HSE06 hybrid DFT gives Sr₂GeO₄ (No. 40) a calculated direct band gap of 4.981 eV.